1. Tl₂Zr(AsO₄)₂ in P-3, trigonal: r2SCAN principal component of the electric field gradient at the thallium site -4.77 ×10²¹ V/m², asymmetry parameter η of the Tl EFG tensor 0.00, principal component of the electric field gradient at the zirconium site -0.51 ×10²¹ V/m², asymmetry parameter η of the Zr EFG tensor 0.00, Zr quadrupolar coupling constant C_Q (absolute value) 2.18 MHz, highest NQR transition frequency for Zr 0.655 MHz